DFT results

Calculations on Ti3Mo3C4 [P3m1, trigonal] with DFT-HSE06 yield a DOS within ~0.2 eV of E_F of 0.484 states/eV per atom.